1. Ge₃As₄ (space group P6₃/m): SevenNet-0 (machine-learned potential) formation energy 0.14 eV per atom